transfer of one hydrogen atom from H2O* to the surface, leaving OH*, on Ir(111) initially covered with 1.9 EtCp groups/nm², A = 1.61 nm² by r2SCAN+rVV10//rev-vdW-DF2 (remark: the same calculation in rev-vdW-DF2 missed its lab check on clean surfaces' barriers) => ETS − EIS, with the adsorbed reactant as initial state 0.68 eV, Ea,rev (from separately adsorbed products) 0.48 eV, apparent activation energy relative to the gas-phase reactant 0.11 eV